Simulation summary

* polar orthorhombic (Pca21) HfO2 with Sc on 6.25% of the cation sites and Ta on 6.25% of the cation sites, stress-free, one quasi-random Hf28Sc2Ta2O64 cell, single domain, axis 1 the long one and 3 along the polarization as counted from fluorite: HSE06 (remark: not checked against measurements) C11 367 GPa, C22 418 GPa, C33 411 GPa, C23 131 GPa, C13 101 GPa, C12 139 GPa
* calcium- and germanium-codoped wurtzite AlN, with 25% and 25% of cation sites occupied, respectively, no applied stress, one SQS realization with cell contents Al24Ca12Ge12N48, uniformly poled (one domain): PBEsol (remark: not checked against measurements) C11 242 GPa, C12 116 GPa, C13 100 GPa, C33 233 GPa, C44 73 GPa
* zinc- and tin-codoped wurtzite AlN, with 8.33% and 8.33% of cation sites occupied, respectively, no applied stress, one SQS realization with cell contents Al40Zn4Sn4N48, uniformly poled (one domain): HSE06 (remark: not checked against measurements) C11 373 GPa, C12 135 GPa, C13 108 GPa, C33 351 GPa, C44 108 GPa
* boron-doped wurtzite AlN (4.17% of cation sites), (0001) layer biaxially strained by +2%, one quasi-random Al46B2N48 structure, one polar domain: r²SCAN (remark: not checked against measurements) C11 373 GPa, C12 110 GPa, C13 105 GPa, C33 333 GPa, C44 131 GPa
* polar orthorhombic Hf0.5Zr0.5O2 (space group 29) with cation-site Pb at 9.38% and compensating O vacancies on 4.69% of the O sublattice, zero stress, single Zr15Hf14Pb3O61 SQS, single domain, axis 1 ∥ long axis, axis 3 ∥ P (fluorite reference): r2SCAN+rVV10 (remark: not checked against measurements) C11 314 GPa, C22 297 GPa, C33 318 GPa, C23 95 GPa, C13 90 GPa, C12 108 GPa
* polar orthorhombic HfO2 (space group 29) with cation-site Ca at 6.25% and compensating O vacancies on 3.12% of the O sublattice, (111) film with ε_xx = ε_yy = +2% in the film plane, one quasirandom Hf30Ca2O62 supercell, monodomain, index 1 for the long axis, index 3 for the polarization direction relative to fluorite: r2SCAN+rVV10 (remark: not checked against measurements) C11 290 GPa, C22 366 GPa, C33 374 GPa, C23 116 GPa, C13 86 GPa, C12 113 GPa
* polar orthorhombic (Pca21) HfO2 with Ca on 6.25% of the cation sites and Mo on 6.25% of the cation sites, zero stress, single Hf28Ca2Mo2O64 SQS, single domain, axis 1 ∥ long axis, axis 3 ∥ P (fluorite reference): r2SCAN+rVV10 (remark: not checked against measurements) C11 350 GPa, C22 382 GPa, C33 375 GPa, C23 123 GPa, C13 102 GPa, C12 131 GPa
* polar orthorhombic ZrO2 (space group 29) with cation-site In at 6.25% and compensating O vacancies on 1.56% of the O sublattice, (111) film with ε_xx = ε_yy = +2% in the film plane, one quasirandom Zr30In2O63 supercell, monodomain, index 1 for the long axis, index 3 for the polarization direction relative to fluorite: PBEsol (remark: not checked against measurements) C11 279 GPa, C22 345 GPa, C33 350 GPa, C23 113 GPa, C13 83 GPa, C12 104 GPa
* wurtzite AlN with Mg on 4.17% of the cation sites and Sn on 4.17% of the cation sites, stress-free, one quasi-random Al44Mg2Sn2N48 cell, single domain: HSE06 (remark: not checked against measurements) C11 388 GPa, C12 137 GPa, C13 108 GPa, C33 362 GPa, C44 116 GPa
* beryllium- and tin-codoped wurtzite AlN, with 12.5% and 12.5% of cation sites occupied, respectively, no applied stress, one SQS realization with cell contents Al36Be6Sn6N48, uniformly poled (one domain): PBEsol (remark: not checked against measurements) C11 344 GPa, C12 126 GPa, C13 105 GPa, C33 322 GPa, C44 98 GPa
* calcium- and silicon-codoped wurtzite GaN, with 16.7% and 16.7% of cation sites occupied, respectively, no applied stress, one SQS realization with cell contents Ga32Ca8Si8N48, uniformly poled (one domain): LDA (remark: not checked against measurements) C11 285 GPa, C12 128 GPa, C13 105 GPa, C33 293 GPa, C44 76 GPa
* indium-doped wurtzite AlN (8.33% of cation sites), (0001) layer biaxially strained by 0%, one quasi-random Al44In4N48 structure, one polar domain: PBEsol (remark: not checked against measurements) C11 358 GPa, C12 133 GPa, C13 105 GPa, C33 345 GPa, C44 103 GPa
* magnesium- and silicon-codoped wurtzite Al0.75Sc0.25N, with 8.33% and 8.33% of cation sites occupied, respectively, no applied stress, one SQS realization with cell contents Al28Sc12Si4Mg4N48, uniformly poled (one domain): r2SCAN+rVV10 (remark: not checked against measurements) C11 318 GPa, C12 146 GPa, C13 125 GPa, C33 238 GPa, C44 103 GPa
* polar orthorhombic (Pca2_1) ZrO2, La on 3.12% of cation sites, Al on 3.12% of cation sites, compensating O vacancies on 1.56% of O sites, zero stress, single Zr30LaAlO63 SQS, single domain, axis 1 ∥ long axis, axis 3 ∥ P (fluorite reference): PBEsol (remark: not checked against measurements) C11 338 GPa, C22 330 GPa, C33 325 GPa, C23 106 GPa, C13 100 GPa, C12 130 GPa
* zinc- and niobium-codoped wurtzite GaN, with 8.33% and 4.17% of cation sites occupied, respectively, no applied stress, one SQS realization with cell contents Ga42Zn4Nb2N48, uniformly poled (one domain): r²SCAN (remark: not checked against measurements) C11 337 GPa, C12 130 GPa, C13 100 GPa, C33 364 GPa, C44 90 GPa
* polar orthorhombic (Pca21) HfO2 with Al on 12.5% of the cation sites and Nb on 12.5% of the cation sites, zero stress, single Hf24Al4Nb4O64 SQS, single domain, axis 1 ∥ long axis, axis 3 ∥ P (fluorite reference): r2SCAN+rVV10 (remark: not checked against measurements) C11 217 GPa, C22 373 GPa, C33 356 GPa, C23 116 GPa, C13 36 GPa, C12 85 GPa
* w-ZnO with Li at 8.33% of the metal sites and charge-balancing vacancies at 4.17% of the O sites, no applied stress, one SQS realization with cell contents Zn44Li4O46, uniformly poled (one domain): r2SCAN+rVV10 (remark: not checked against measurements) C11 176 GPa, C12 109 GPa, C13 97 GPa, C33 186 GPa, C44 31 GPa
* polar orthorhombic Hf0.5Zr0.5O2 (space group 29) with cation-site Mg at 6.25% and compensating O vacancies on 3.12% of the O sublattice, (001) film with ε_xx = ε_yy = 0% in the film plane, one quasirandom Hf15Zr15Mg2O62 supercell, monodomain, index 1 for the long axis, index 3 for the polarization direction relative to fluorite: LDA (remark: not checked against measurements) C11 353 GPa, C22 390 GPa, C33 394 GPa, C23 138 GPa, C13 118 GPa, C12 152 GPa
* wurtzite Al0.67Sc0.33N with B on 2.08% of the cation sites, stress-free, one quasi-random Al31Sc16BN48 cell, single domain: PBEsol (remark: not checked against measurements) C11 291 GPa, C12 147 GPa, C13 132 GPa, C33 184 GPa, C44 98 GPa
* polar orthorhombic (Pca21) Hf0.5Zr0.5O2 with Sc on 3.12% of the cation sites and Ta on 3.12% of the cation sites, stress-free, one quasi-random Hf15Zr15ScTaO64 cell, single domain, axis 1 the long one and 3 along the polarization as counted from fluorite: PBEsol (remark: not checked against measurements) C11 375 GPa, C22 386 GPa, C33 375 GPa, C23 128 GPa, C13 113 GPa, C12 147 GPa
* zinc- and titanium-codoped wurtzite GaN, with 16.7% and 16.7% of cation sites occupied, respectively, (0001) layer biaxially strained by 0%, one quasi-random Ga32Zn8Ti8N48 structure, one polar domain: r²SCAN (remark: not checked against measurements) C11 312 GPa, C12 134 GPa, C13 110 GPa, C33 318 GPa, C44 80 GPa
* polar orthorhombic HfO2 (space group 29) with cation-site Ca at 3.12% and compensating O vacancies on 1.56% of the O sublattice, (001) film with ε_xx = ε_yy = -3% in the film plane, one quasirandom Hf31CaO63 supercell, monodomain, index 1 for the long axis, index 3 for the polarization direction relative to fluorite: PBEsol (remark: not checked against measurements) C11 459 GPa, C22 386 GPa, C33 426 GPa, C23 159 GPa, C13 154 GPa, C12 216 GPa
* lithium- and titanium-codoped wurtzite GaN, with 12.5% and 25% of cation sites occupied, respectively, no applied stress, one SQS realization with cell contents Ga30Ti12Li6N48, uniformly poled (one domain): PBEsol (remark: not checked against measurements) C11 262 GPa, C12 119 GPa, C13 101 GPa, C33 218 GPa, C44 72 GPa
* lanthanum-doped wurtzite Al0.67Sc0.33N (16.7% of cation sites), (0001) layer biaxially strained by +2%, one quasi-random Al24Sc16La8N48 structure, one polar domain: LDA (remark: not checked against measurements) C11 202 GPa, C12 124 GPa, C13 115 GPa, C33 165 GPa, C44 81 GPa